Simulation summary

r²SCAN+rVV10 run on epitaxial Zn strained to the in-plane lattice of Nb(100), 1-ML overlayer finished: vacuum level relative to the Fermi level = 4.51 eV, shortest bond from the contact layer to a substrate Nb atom = 2.75 angstrom, Bader atomic charge averaged over the first layer = -0.36 e, abs(μ_spin) per atom (Hirshfeld, top layer) = 0.00 μ_B
rev-vdW-DF2 run on surface-bound CH2CHCH2 on the (111) facet of iridium, 1.03 nm² of surface per periodic cell (remark: lies above a mixture of thinner and denser layers in rev-vdW-DF2) finished: eΦ at an adsorbate coverage of 5.8 per nm² = 4.13 eV, average net Bader charge on each adsorbate at 5.8 nm^-2 = -0.20 e
rev-vdW-DF2 run on 1H-NbS2 monolayer, free-standing, with one top-side S point vacancy and one Mn atom, deposited from above, final relaxed position, 47 atoms in the periodic sheet finished: work function on the adatom side of the sheet = 5.78 eV
r²SCAN+rVV10 run on epitaxial Ta strained to the in-plane lattice of Re(0001), 2 monolayers finished: vacuum level relative to the Fermi level = 5.40 eV, shortest bond from the contact layer to a substrate Re atom = 2.78 angstrom, Bader atomic charge averaged over the first layer = 0.32 e, abs(μ_spin) per atom (Hirshfeld, top layer) = 0.00 μ_B, d-band center of the top layer relative to the Fermi level = 1.08 eV
RPBE on rescaled r²SCAN geometries run on NiAl (space group Pm-3m), free-standing 1.82 nm thick (110) film, 9 atomic layers, with 8.6 O atoms/nm² adsorbed in an ordered layer on the top face (remark: this method missed its lab check on elements' work functions) finished: (Φ_top + Φ_bottom)/2 = 5.07 eV
rev-vdW-DF2 run on an adlayer of Me-amd on Al-terminated RuAl(100), 1.07 nm² cell, Me-amd: N,N'-dimethylacetamidinate (remark: a forced packing, past saturation) finished: eΦ at an adsorbate coverage of 4.7 per nm² = 2.19 eV, average net Bader charge on each adsorbate at 4.7 nm^-2 = -0.97 e, eΦ at an adsorbate coverage of 5.6 per nm² = 4.39 eV, average net Bader charge on each adsorbate at 5.6 nm^-2 = -0.85 e
PBEsol on rescaled r²SCAN geometries run on Cu (space group Fm-3m), isolated [100] wire in vacuum, 0.61 nm in diameter,, 9 atoms per unit cell (remark: this method missed its lab check on elements' work functions) finished: workfunction ϕ = 4.38 eV
rev-vdW-DF2 run on an adlayer of atomic Si on Mo(111), 1.2 nm² cell finished: eΦ at an adsorbate coverage of 17.5 per nm² = 4.70 eV, average net Bader charge on each adsorbate at 17.5 nm^-2 = -0.12 e
RPBE on rescaled r²SCAN geometries run on Nb (space group Im-3m), isolated 0.94 nm thick (110) slab, 4 monolayers (remark: this method missed its lab check on elements' work functions) finished: workfunction ϕ = 4.37 eV
r²SCAN run on AlIr (space group Pm-3m), isolated 1.82 nm thick (111) slab, atomic layers: 21, termination: Al on both faces (remark: this method missed its lab check on elements' work functions) finished: workfunction ϕ = 4.82 eV
rev-vdW-DF2 run on P adlayer on PtSi(011) with Si termination, indexed with b < a < c, 1.58 nm² of surface per periodic cell finished: eΦ at an adsorbate coverage of 0.6 per nm² = 5.08 eV, average net Bader charge on each adsorbate at 0.6 nm^-2 = -0.40 e, eΦ at an adsorbate coverage of 2.5 per nm² = 5.03 eV, average net Bader charge on each adsorbate at 2.5 nm^-2 = -0.40 e, eΦ at an adsorbate coverage of 5.1 per nm² = 5.04 eV, average net Bader charge on each adsorbate at 5.1 nm^-2 = -0.41 e
r²SCAN+rVV10 run on epitaxial W strained to the in-plane lattice of Rh(100), 2 monolayers finished: vacuum level relative to the Fermi level = 4.88 eV, shortest bond from the contact layer to a substrate Rh atom = 2.67 angstrom, Bader atomic charge averaged over the first layer = 0.51 e, abs(μ_spin) per atom (Hirshfeld, top layer) = 0.00 μ_B, d-band center of the top layer relative to the Fermi level = -0.09 eV
rev-vdW-DF2 run on an adlayer of CH3O on Si-terminated hexagonal MoSi2(10-11), 1.07 nm² cell (remark: the surface itself rearranges; may be far too high, as forms that rebuild the surface were set aside) finished: eΦ at an adsorbate coverage of 11.2 per nm² = 2.29 eV, average net Bader charge on each adsorbate at 11.2 nm^-2 = -0.84 e, eΦ at an adsorbate coverage of 12.2 per nm² = 2.22 eV, average net Bader charge on each adsorbate at 12.2 nm^-2 = -0.85 e, eΦ at an adsorbate coverage of 14.1 per nm² = 2.09 eV, average net Bader charge on each adsorbate at 14.1 nm^-2 = -0.84 e
rev-vdW-DF2 run on atomic Br adlayer on Si-terminated Mo3Si(110), 1.35 nm² of surface per periodic cell (remark: the surface itself rearranges; lies above a mixture of thinner and denser layers in rev-vdW-DF2) finished: eΦ at an adsorbate coverage of 9.6 per nm² = 5.39 eV, average net Bader charge on each adsorbate at 9.6 nm^-2 = -0.50 e
PBEsol on rescaled r²SCAN geometries run on Ta (space group Im-3m), isolated 1.87 nm thick (110) slab, 8 monolayers (remark: this method missed its lab check on elements' work functions) finished: workfunction ϕ = 4.83 eV
rev-vdW-DF2//r²SCAN+rVV10 run on O-covered Rh(100) at a coverage of 10.5 O atoms/nm², starting from the clean surface, simulation cell with a 1.15 nm² cross-section parallel to the surface (remark: a rebuilt layer, which a real surface needn't reach; r2SCAN+rVV10 missed its lab check on level shifts) finished: vacuum level relative to the Fermi level = 6.28 eV, work function change relative to the unmodified surface = 0.91 eV